Simulation summary

Rh on Hf's site in monoclinic HfO2 (P21/c) (net spin 1 μB at charge 0 and 0 μB at charge -1) was studied in DD-r2SCAN + one-dimensional multiphonon theory with HSE06 coupling (remark: the host also self-traps holes; from an extrapolated curve; other routes probably dominate; such values missed their lab check badly, and real capture can be far faster), where its direct multiphonon capture cross-section at 300 K (hole capture at charge -1) equals 6e-20 cm².

Within HSE06 + one-dimensional multiphonon theory, a native C interstitial in 4H-CSi (P6₃mc, No. 186) (net spin 2 μB at charge 0 and 1 μB at charge -1, in a metastable form at charge 0) (remark: such values missed their lab check badly, and real capture can be far faster) is found to have a direct multiphonon capture cross-section at 300 K (electron capture at charge 0) of 9.9e-15 cm², a direct multiphonon capture cross-section at 150 K (electron capture at charge 0) of 1.6e-14 cm², a direct multiphonon capture cross-section at 450 K (electron capture at charge 0) of 7.3e-15 cm², a direct multiphonon capture coefficient at 300 K (electron capture at charge 0) of 2e-07 cm³/s and an activation energy of the capture cross-section near 300 K (electron capture at charge 0) of -0.02 eV.